DFT results

## NbWMo2 (Pm), +1% biaxial strain in the (001) plane
PET-OMAD-S (machine-learned potential) results
volume: 16 Å³/atom